Measurements on Ag (Fm-3m) find a plasma energy of 9.1 eV (Drude model parameter), a plasma energy of 9.1 eV (300 K, infrared Drude fit) and a plasma energy of 9.17 eV (Drude fit to measured dielectric function). Calculations on 4H-Ag [P6_3/mmc, no. 194] (P63/mmc symmetry prior to optimization) with DFT-PBEsol yield a density of states within about 0.2 eV of the Fermi energy of 0.274 states/eV per atom, an isotropically averaged Drude plasma energy of 8.941 eV, an intraband plasma energy for polarisation parallel to the basal plane of 8.918 eV, a c-axis Drude plasma frequency of 8.989 eV, an orientationally averaged ρλ figure of merit of 8.534 10⁻¹⁶ Ω m² and a resistivity–mean free path product in the basal plane of 8.419 10⁻¹⁶ Ω m².

Calculations on Nb2InC MAX phase [P63/mmc] with DFT (LDA) yield a density of states within about 0.2 eV of the Fermi energy of 0.445 states/eV per atom.